Simulation summary

Within r2SCAN meta-GGA, the (010) surface of Mo2N3 (Cm) (4.3 Å film) is found to have a work function of 3.75 eV.
Within HSE06 hybrid DFT, the (100) face of CrPd8 (I4/mmm, #139) (8.2 Å thin film) (remark: not the ground state; doubtful) is found to have a work function of 4.52 eV.
A (100)-cut slab of Ag2Sn (film thickness ~7 Å) was studied in DFT-LDA, where its work function equals 4.62 eV.
A (001) film of NiSi (about 11 Å thick, with Ir for the outermost Ni) was studied in optB88-vdW, where its work function equals 4.98 eV.